Simulation summary

compound & symmetry & case & functional & largest persistent d-electron local moment in the paramagnet [Bohr magnetons] & largest instantaneous d-shell magnetic moment [Bohr magnetons] & effective mass enhancement \\
\hline
Ti$_6$HfAl & P$\bar{6}$m2 & biaxially strained by -0.5% in the (0001) plane & PBEsol+DMFT & 0.151 & 1.673 & 1.198 \\